First-principles data

compound  symmetry  method  result  lab value
TiSc2O5  Cmc2_1, #36  Boltzmann equation in the hybrid HSE06  off-diagonal share of the lattice thermal conductivity at 300 K in an HSE06 BTE calculation 6.97 %; ratio of κ_L along the most conductive direction to that along the least conductive at 300 K (Boltzmann transport, HSE06) 1.24; κ_L along the lowest-κ direction at 300 K (HSE06, BTE) 7.99 W/m·K; HSE06 mean relative line width of the phonon modes at 300 K from the Peierls-Boltzmann equation 2.25 %; orientation-averaged phonon thermal conductivity at 300 K calculated with the HSE06 hybrid functional 9.17 W/m·K  -
zinc blende MgTe  -  Boltzmann equation in the hybrid HSE06  off-diagonal share of the lattice thermal conductivity at 300 K in an HSE06 BTE calculation 1.00 %; ratio of κ_L along the most conductive direction to that along the least conductive at 300 K (Boltzmann transport, HSE06) 1.00; κ_L along the lowest-κ direction at 300 K (HSE06, BTE) 17.69 W/m·K; HSE06 mean relative line width of the phonon modes at 300 K from the Peierls-Boltzmann equation 0.80 %; orientation-averaged phonon thermal conductivity at 300 K calculated with the HSE06 hybrid functional 17.7 W/m·K  -
Ca2La2In2N  I41/amd  Boltzmann equation in the hybrid HSE06  off-diagonal share of the lattice thermal conductivity at 300 K in an HSE06 BTE calculation 9.08 %; HSE06 mean relative line width of the phonon modes at 300 K from the Peierls-Boltzmann equation 2.02 %  -
scheelite SrWO4  I41/a  Boltzmann equation in the hybrid HSE06  off-diagonal share of the lattice thermal conductivity at 300 K in an HSE06 BTE calculation 9.66 %; ratio of κ_L along the most conductive direction to that along the least conductive at 300 K (Boltzmann transport, HSE06) 1.04; κ_L along the lowest-κ direction at 300 K (HSE06, BTE) 2.50 W/m·K; HSE06 mean relative line width of the phonon modes at 300 K from the Peierls-Boltzmann equation 2.43 %; orientation-averaged phonon thermal conductivity at 300 K calculated with the HSE06 hybrid functional 2.57 W/m·K  thermal conductivity 3 W/(m K) (single crystal, 298 K)
hexagonal Al4SiC4  -  Boltzmann equation in the hybrid HSE06  off-diagonal share of the lattice thermal conductivity at 300 K in an HSE06 BTE calculation 1.03 %; ratio of κ_L along the most conductive direction to that along the least conductive at 300 K (Boltzmann transport, HSE06) 1.61; κ_L along the lowest-κ direction at 300 K (HSE06, BTE) 21.69 W/m·K; HSE06 mean relative line width of the phonon modes at 300 K from the Peierls-Boltzmann equation 0.85 %; orientation-averaged phonon thermal conductivity at 300 K calculated with the HSE06 hybrid functional 30.54 W/m·K  -
Sn2O9P2  C2/m, #12  Boltzmann equation in the hybrid HSE06  off-diagonal share of the lattice thermal conductivity at 300 K in an HSE06 BTE calculation 13.02 %; ratio of κ_L along the most conductive direction to that along the least conductive at 300 K (Boltzmann transport, HSE06) 2.38; κ_L along the lowest-κ direction at 300 K (HSE06, BTE) 2.18 W/m·K; HSE06 mean relative line width of the phonon modes at 300 K from the Peierls-Boltzmann equation 3.64 %; orientation-averaged phonon thermal conductivity at 300 K calculated with the HSE06 hybrid functional 3.38 W/m·K  -
Ca3Sn2N2  I4/mmm  Boltzmann equation in the hybrid HSE06  off-diagonal share of the lattice thermal conductivity at 300 K in an HSE06 BTE calculation 3.38 %; HSE06 mean relative line width of the phonon modes at 300 K from the Peierls-Boltzmann equation 2.92 %  -
Ca2PF  Pmmn, #59  Boltzmann equation in the hybrid HSE06  off-diagonal share of the lattice thermal conductivity at 300 K in an HSE06 BTE calculation 5.04 %; ratio of κ_L along the most conductive direction to that along the least conductive at 300 K (Boltzmann transport, HSE06) 1.44; κ_L along the lowest-κ direction at 300 K (HSE06, BTE) 4.88 W/m·K; HSE06 mean relative line width of the phonon modes at 300 K from the Peierls-Boltzmann equation 1.79 %; average κ_L at 300 K (HSE06, BTE) 5.84 W/m·K; isotropically averaged κ_ph for 20 nm grains at 300 K at the HSE06 level 3.22 W/m·K  -